Calculated properties

SrS (100)/cubic CdS (100) junction, lattice match 2
functional: r2SCAN+rVV10
work of interfacial separation: 0.783 J m⁻²
shortest interatomic distance across the interface: 2.61 Å
dipole-induced potential shift at the interface: -1.32 eV

Pb3O4 (100)/SrGd2O4 (001) junction, lattice match 2
functional: r2SCAN+rVV10
work of interfacial separation: 1.64 J m⁻²
shortest interatomic distance across the interface: 2.29 Å
dipole-induced potential shift at the interface: 0.904 eV

KI (100)/Ga7Te10 (01-12) junction
functional: r2SCAN+rVV10
work of interfacial separation: 0.208 J m⁻²
shortest interatomic distance across the interface: 2.79 Å
dipole-induced potential shift at the interface: -0.840 eV

Ir (100)/TiRe (100) junction, lattice match 2
functional: r2SCAN+rVV10
work of interfacial separation: 6.12 J m⁻²
shortest interatomic distance across the interface: 2.40 Å
Φ(film) − Φ(substrate): 1.01 eV

TaC (100)/ZnO (10-10) junction
functional: r2SCAN+rVV10
remark: this method failed a lab check: work of separation
work of interfacial separation: 1.53 J m⁻²

Ir (110)/Cu3Au (110) junction, lattice match 3
functional: r2SCAN+rVV10
work of interfacial separation: 5.18 J m⁻²
shortest interatomic distance across the interface: 2.59 Å
Φ(film) − Φ(substrate): 0.751 eV

Na2S (110)/Na2Se (110) junction, lattice match 3
functional: r2SCAN+rVV10
work of interfacial separation: 0.948 J m⁻²
shortest interatomic distance across the interface: 2.82 Å
dipole-induced potential shift at the interface: -0.121 eV

RuO2 (100)/Ta2Te3 (20-1) junction, lattice match 2
functional: r2SCAN+rVV10
work of interfacial separation: 0.325 J m⁻²
shortest interatomic distance across the interface: 2.53 Å
Φ(film) − Φ(substrate): 0.965 eV

I4/mmm MoSi2(001) on Fm-3m MnO(100)
functional: r2SCAN+rVV10
remark: this method failed a lab check: work of separation
work of interfacial separation: 2.19 J m⁻²

RbNdO2 (0001)/KLaO2 (0001) junction, lattice match 3
functional: r2SCAN+rVV10
work of interfacial separation: 1.43 J m⁻²
shortest interatomic distance across the interface: 2.89 Å
dipole-induced potential shift at the interface: -0.0645 eV

Fm-3m ScS(100) on Fm-3m NdS(100)
functional: r2SCAN+rVV10
work of interfacial separation: 0.641 J m⁻²
shortest interatomic distance across the interface: 3.02 Å
Φ(film) − Φ(substrate): 0.275 eV

NiSb (10-11)/monoclinic HfO2 (111) junction
functional: r2SCAN+rVV10
remark: this method failed a lab check: work of separation
work of interfacial separation: 1.07 J m⁻²